MACE-MPA-0 (machine-learned potential) run on lithium indium ditelluride [R3̄m, #166] finished: volume per atom = 27.6 Å^3/atom
DFT-PBE run on SrCo2O3 [Cmmm], -1.6% biaxial strain in the (010) plane finished: volume per atom = 13.1 Å^3/atom
DFT-r2SCAN run on rosiaite (lead metaantimonate), +2.4% biaxial strain parallel to (101̄0) finished: m_e* = 0.40 m0
HSE06@PBE run on NbOBrI, 2D sheet finished: calculated direct band gap = 1.967 eV